HfTaSnSe6 (space group P3m1)
functional: vdW-DF-cx
calculated band gap: 0.00 eV

Ba4SeS5 (space group Cm)
functional: DFT-r2SCAN
formation energy: -1.88 eV/atom